When an O atom (bonded to 2 In and 2 Zn; 3.34 Å from the defect) at interstitial H (charge -1; as H on metal; nearest metals Zn at 1.7 Å, In at 1.9 Å, Zn at 2.8 Å, Zn at 3.0 Å and Zn at 3.4 Å) in amorphous In-Zn oxide (In:Zn = 2:1) is calculated with HSE06 on r2SCAN geometries (remark: such values missed their lab check; a learned potential made the glass; usually not the lowest form at this charge; includes a lasting rearrangement of the glass), the quadrupole coupling C_Q of ¹⁷O is 4.96 MHz.
We ran r2SCAN with semicore states on an O atom (bonded to 1 Ga and 3 Zn at 1.87 to 2.04 Å) in amorphous oxide with a metal composition of In:Ga:Zn = 1:3:6 (defect-free, quenched sample 7) (remark: such values missed their lab check; a learned potential made the glass) and found that its quadrupole coupling C_Q of ¹⁷O is -3.22 MHz.
We ran DFT-r2SCAN on an O atom (bonded to 2 In and 2 Zn; 3.55 Å from the defect) at an O vacancy holding two H (charge +2; as one H on metal and a hydroxyl; the missing O was bonded to 1 In and 3 Zn; nearest metals Zn at 1.7 Å, In at 1.9 Å, Zn at 2.2 Å, Zn at 2.7 Å and In at 3.3 Å) in a-InZnO (In:Zn = 1:2) (remark: such values missed their lab check; a learned potential made the glass) and found that its quadrupole coupling C_Q of ¹⁷O is 3.05 MHz and its field-gradient asymmetry η is 0.49.
When an O atom (bonded to 1 In, 1 Ga and 1 Zn; 3.02 Å from the defect) at interstitial H (charge +1; as a hydroxyl; nearest metals Zn at 2.4 Å, In at 2.5 Å, Zn at 2.7 Å, In at 2.7 Å and Ga at 3.0 Å) in amorphous oxide with a metal composition of In:Ga:Zn = 2:1:3 is calculated with LAK on r2SCAN geometries (remark: such values missed their lab check; a learned potential made the glass; includes a lasting rearrangement of the glass), the quadrupole coupling C_Q of ¹⁷O is 4.79 MHz.
When an O atom (bonded to 1 In, 1 Ga and 1 Zn; 3.37 Å from the defect) at interstitial H (charge -1; as a hydroxyl; nearest metals Zn at 2.3 Å, In at 2.4 Å, In at 2.5 Å, In at 3.0 Å and In at 3.2 Å) in amorphous oxide with a metal composition of In:Ga:Zn = 3:1:1 is calculated with HSE06 on r2SCAN geometries (remark: such values missed their lab check; a learned potential made the glass; it may ionize in a larger cell; metals trap two of the electrons, and in HSE06 such forms are almost never as stable as charge +1), the quadrupole coupling C_Q of ¹⁷O is 6.03 MHz.
We ran DFT-r2SCAN on an O atom (bonded to 3 Ga; 3.28 Å from the defect) at an O vacancy (charge 0; the missing O was bonded to 3 Ga; nearest metals Ga at 1.4 Å, Ga at 1.8 Å, Ga at 2.2 Å, Ga at 2.8 Å and Ga at 3.0 Å) in amorphous Ga2O3 (remark: such values missed their lab check; a learned potential made the glass) and found that its quadrupole coupling C_Q of ¹⁷O is 5.64 MHz and its field-gradient asymmetry η is 0.13.
We ran HSE06 on r2SCAN geometries on an O atom (bonded to 4 In; 3.54 Å from the defect) at interstitial H (charge -1; as a hydroxyl; nearest metals Ga at 2.3 Å, In at 2.4 Å, In at 2.5 Å, In at 2.7 Å and In at 2.8 Å) in a-InGaO (In:Ga = 2:1) (remark: such values missed their lab check; a learned potential made the glass; it may ionize in a larger cell; metals trap two of the electrons, and in HSE06 such forms are almost never as stable as charge +1) and found that its quadrupole coupling C_Q of ¹⁷O is 1.69 MHz.
We ran LAK on r2SCAN geometries on an O atom (bonded to 3 Ga; 2.61 Å from the defect) at interstitial H (charge -1; as H on metal; nearest metals Ga at 1.5 Å, Zn at 2.1 Å, Ga at 2.5 Å, Ga at 2.8 Å and Ga at 2.9 Å) in amorphous Ga-Zn oxide (Ga:Zn = 5:1) (remark: such values missed their lab check; a learned potential made the glass; usually not the lowest form at this charge) and found that its quadrupole coupling C_Q of ¹⁷O is 4.80 MHz.
When an O atom (bonded to 2 Ga and 1 Zn at 1.84 to 1.98 Å) in amorphous Ga-Zn oxide (Ga:Zn = 1:2) (defect-free, quenched sample 5) is calculated with r2SCAN with semicore states (remark: such values missed their lab check; a learned potential made the glass), the quadrupole coupling C_Q of ¹⁷O is 5.16 MHz.
We ran LAK on r2SCAN geometries on an O atom (bonded to 3 In and 1 Zn; 3.86 Å from the defect) at an O vacancy (charge +2; the missing O was bonded to 3 In; nearest metals In at 1.9 Å, In at 2.0 Å, In at 2.2 Å, In at 3.7 Å and In at 3.9 Å) in a-InZnO (In:Zn = 5:1) (remark: such values missed their lab check; a learned potential made the glass) and found that its quadrupole coupling C_Q of ¹⁷O is -2.91 MHz.
When an O atom (bonded to 4 In; 3.67 Å from the defect) at an O vacancy with one H 4.1 Å away (charge -1; as H on metal; the missing O was bonded to 2 Ga and 1 Zn; the metals nearest to the vacant site are In at 2.0 Å, In at 2.1 Å, In at 2.4 Å, Ga at 2.8 Å and Ga at 3.5 Å) in a-InGaZnO₄ is calculated with LAK on r2SCAN geometries (remark: such values missed their lab check; a learned potential made the glass; it may ionize in a larger cell; metals trap two of the electrons, and in HSE06 such forms are almost never as stable as charge +1), the quadrupole coupling C_Q of ¹⁷O is -1.06 MHz.
When an O atom (bonded to 3 In and 1 Ga; 2.56 Å from the defect) at interstitial H (charge +1; as a hydroxyl; nearest metals In at 2.6 Å, Ga at 2.6 Å, Ga at 2.7 Å, In at 2.9 Å and In at 2.9 Å) in a-InGaO (In:Ga = 3:1) is calculated with HSE06 on r2SCAN geometries (remark: such values missed their lab check; a learned potential made the glass), the quadrupole coupling C_Q of ¹⁷O is 2.99 MHz.
We ran LAK on r2SCAN geometries on an O atom (bonded to 1 In and 3 Ga; 3.59 Å from the defect) at an O vacancy (charge +2; the missing O was bonded to 2 In and 2 Ga; nearest metals Ga at 1.7 Å, Ga at 2.2 Å, In at 2.5 Å, In at 2.9 Å and Ga at 3.1 Å) in a-InGaO (In:Ga = 1:5) (remark: such values missed their lab check; a learned potential made the glass; includes a lasting rearrangement of the glass) and found that its quadrupole coupling C_Q of ¹⁷O is 3.98 MHz.
We ran DFT-r2SCAN on an O atom (bonded to 1 In and 2 Ga; 2.96 Å from the defect) at an O vacancy holding one H (charge -1; as H on metal; the missing O was bonded to 1 In and 2 Ga; nearest metals Ga at 1.9 Å, Ga at 1.9 Å, Zn at 3.0 Å, Ga at 3.1 Å and Ga at 3.2 Å) in amorphous In-Ga-Zn oxide (In:Ga:Zn = 1:2:1) (remark: such values missed their lab check; a learned potential made the glass; it may ionize in a larger cell; metals trap two of the electrons, and in HSE06 such forms are almost never as stable as charge +1; includes a lasting rearrangement of the glass) and found that its quadrupole coupling C_Q of ¹⁷O is 6.06 MHz and its field-gradient asymmetry η is 0.35.
We ran LAK on r2SCAN geometries on an O atom (bonded to 2 In and 2 Ga; 3.81 Å from the defect) at interstitial H (charge -1; as a hydroxyl; nearest metals Ga at 2.3 Å, Ga at 2.3 Å, Ga at 2.7 Å, In at 2.8 Å and In at 2.9 Å) in amorphous oxide with a metal composition of In:Ga:Zn = 2:3:1 (remark: such values missed their lab check; a learned potential made the glass; metals trap two of the electrons, and in HSE06 such forms are almost never as stable as charge +1) and found that its quadrupole coupling C_Q of ¹⁷O is 3.36 MHz.
When an O atom (bonded to 4 Zn; 3.93 Å from the defect) at interstitial H (charge +1; as a hydroxyl; nearest metals Zn at 2.4 Å, Zn at 2.4 Å, Zn at 2.6 Å, Zn at 2.6 Å and In at 2.7 Å) in a-InZnO (In:Zn = 1:5) is calculated with HSE06 on r2SCAN geometries (remark: such values missed their lab check; a learned potential made the glass), the quadrupole coupling C_Q of ¹⁷O is 2.86 MHz.
We ran DFT-r2SCAN on an O atom (bonded to 1 In, 1 Ga and 1 Zn; 3.48 Å from the defect) at interstitial H (charge +1; as a hydroxyl; nearest metals Zn at 2.3 Å, Zn at 2.4 Å, Ga at 2.8 Å, Zn at 3.1 Å and Ga at 3.2 Å) in amorphous oxide with a metal composition of In:Ga:Zn = 1:1:2 (remark: such values missed their lab check; a learned potential made the glass) and found that its quadrupole coupling C_Q of ¹⁷O is 4.93 MHz and its field-gradient asymmetry η is 0.49.
When an O atom (bonded to 2 In and 2 Ga at 1.84 to 2.39 Å) in amorphous oxide with a metal composition of In:Ga:Zn = 3:2:1 (defect-free, quenched sample 5) is calculated with r2SCAN with semicore states (remark: such values missed their lab check; a learned potential made the glass), the quadrupole coupling C_Q of ¹⁷O is 3.57 MHz.
When an O atom (bonded to 1 Ga and 3 Zn; 3.07 Å from the defect) at an O vacancy (charge 0; the missing O was bonded to 1 Ga and 3 Zn; nearest metals Zn at 1.5 Å, Zn at 1.6 Å, Zn at 1.6 Å, Ga at 2.6 Å and Zn at 3.2 Å) in a-GaZnO (Ga:Zn = 1:5) is calculated with LAK on r2SCAN geometries (remark: such values missed their lab check; a learned potential made the glass), the quadrupole coupling C_Q of ¹⁷O is -2.85 MHz.
When an O atom (bonded to 4 In at 2.12 to 2.31 Å) in amorphous oxide with a metal composition of In:Ga:Zn = 10:1:1 (defect-free, quenched sample 5) is calculated with LAK on r2SCAN geometries (remark: such values missed their lab check; a learned potential made the glass), the quadrupole coupling C_Q of ¹⁷O is 2.22 MHz.
When an O atom (neighbours Zn at 1.90 Å (which has 4 O), Zn at 1.92 Å (4 O), Zn at 1.93 Å (4 O), In at 2.58 Å (6 O); 2.68 Å from the defect) at interstitial H (charge -1; as H on metal; nearest metals Zn at 1.7 Å, In at 2.0 Å, Zn at 2.8 Å, In at 3.3 Å and Zn at 3.4 Å) in amorphous oxide with a metal composition of In:Ga:Zn = 1:1:4 is calculated with HSE06 on r2SCAN geometries (remark: such values missed their lab check; a learned potential made the glass; usually not the lowest form at this charge; the sign means little, as η is near 1), the quadrupole coupling C_Q of ¹⁷O is 2.58 MHz and the field-gradient asymmetry η is 0.90.
We ran DFT-r2SCAN on an O atom (bonded to 3 In and 1 Zn; 2.70 Å from the defect) at an O vacancy holding one H (charge -1; as H on metal; the missing O was bonded to 4 In; nearest metals In at 1.7 Å, In at 1.8 Å, In at 2.2 Å, In at 2.4 Å and Zn at 3.2 Å) in amorphous oxide with a metal composition of In:Ga:Zn = 5:1:3 (remark: such values missed their lab check; a learned potential made the glass; it may ionize in a larger cell; metals trap two of the electrons, and in HSE06 such forms are almost never as stable as charge +1; the sign means little, as η is near 1) and found that its quadrupole coupling C_Q of ¹⁷O is -3.51 MHz and its field-gradient asymmetry η is 0.96.
When an O atom (bonded to 2 In and 2 Ga; 2.42 Å from the defect) at an O vacancy holding one H (charge -1; as H on metal; the missing O was bonded to 1 In and 2 Ga; nearest metals Ga at 1.5 Å, In at 1.6 Å, Ga at 2.3 Å, Ga at 3.3 Å and In at 3.4 Å) in a-InGaO (In:Ga = 1:2) is calculated with LAK on r2SCAN geometries (remark: such values missed their lab check; a learned potential made the glass; metals trap two of the electrons, and in HSE06 such forms are almost never as stable as charge +1), the quadrupole coupling C_Q of ¹⁷O is 2.25 MHz.
When an O atom (bonded to 4 In; 3.46 Å from the defect) at an O vacancy (charge +2; the missing O was bonded to 3 In; nearest metals In at 2.1 Å, In at 2.2 Å, In at 2.4 Å, In at 2.8 Å and In at 3.3 Å) in a-In₂O₃ is calculated with DFT-r2SCAN (remark: such values missed their lab check; a learned potential made the glass), the quadrupole coupling C_Q of ¹⁷O is -3.06 MHz and the field-gradient asymmetry η is 0.23.